Calculated properties

pristine Ag(111), ordered monolayer of the phosphonic acid C10H6F17O3P (R-PO(OH)2 → RPO3* + H2, R = 1H,1H,2H,2H-perfluorodecyl), Γ = 2.78 molecules nm⁻², 1/cell; rev-vdW-DF2 (remark: this kind of calculation missed its lab check; such changes were mostly too negative); change in work function on coating 1.96 eV
bare monoclinic ZrO2(-111), ordered monolayer of the carboxylic acid C12H24O3 (R-COOH → RCOO* + H*, R = 11-hydroxyundecyl, H* on a surface anion), 4.51 molecules per nm², 2 per cell; optB88-vdW on rev-vdW-DF2 geometries (remark: this kind of calculation missed its lab check; such changes were mostly too negative); change in work function on coating (the step in the vacuum level, with no band bending) -1.26 eV
bare RuAl(110), ordered monolayer of the carboxylic acid C7HF5O2 (R-COOH → RCOO* + ½ H2, R = pentafluorophenyl), 3.99 molecules per nm², 2 per cell; optB88-vdW on rev-vdW-DF2 geometries (remark: this kind of calculation missed its lab check; r2SCAN+rVV10's magnetism here may be an artefact; such changes were mostly too negative; noisy by about 0.05 eV); change in work function on coating 0.22 eV
pristine Al(111), ordered monolayer of the alkyne C20H38 (R-C≡CH → RCC* + ½ H2, R = octadecyl), Γ = 3.63 molecules nm⁻², 1/cell; optB88-vdW on rev-vdW-DF2 geometries (remark: this kind of calculation missed its lab check; such changes were mostly too negative; noisy by about 0.05 eV; a thicker slab binds a little more weakly); change in work function on coating -1.16 eV
uncovered β-Ga2O3 (010) surface, ordered monolayer of the carboxylic acid C19H38O2 (R-COOH → RCOO* + H*, R = octadecyl, H* on a surface anion), Γ = 1.46 molecules nm⁻², 1/cell; r²SCAN+rVV10 on rev-vdW-DF2 geometries (remark: this kind of calculation missed its lab check; such changes were mostly too negative); change in work function on coating (the step in the vacuum level, with no band bending) -1.29 eV
bare Ni(111), ordered monolayer of the sulfonic acid C8H18O3S (R-SO3H → RSO3* + ½ H2, R = octyl), 3.21 molecules per nm², 1 per cell; BEEF-vdW on rev-vdW-DF2 geometries (remark: this kind of calculation missed its lab check; such changes were mostly too negative); change in work function on coating 0.32 eV
bare hexagonal La2O3(0001), ordered monolayer of the phosphonic acid C18H39O3P (R-PO(OH)2 → RPO3H* + H*, R = octadecyl, H* on a surface anion), 3.74 molecules per nm², 2 per cell; rev-vdW-DF2 (remark: this kind of calculation missed its lab check; such changes were mostly too negative; protons moved, so the layer isn't quite the equation's product; includes a rearrangement of the surface); change in work function on coating (the step in the vacuum level, with no band bending) 0.20 eV
clean wz-ZnO(10-10) surface, ordered monolayer of the phosphonic acid C11H23O3P (R-PO(OH)2 → RPO3H* + H*, R = undec-10-enyl, H* on a surface anion), Γ = 2.98 molecules nm⁻², 1/cell; r²SCAN+rVV10 on rev-vdW-DF2 geometries (remark: this kind of calculation missed its lab check; such changes were mostly too negative); change in work function on coating (the step in the vacuum level, with no band bending) -0.36 eV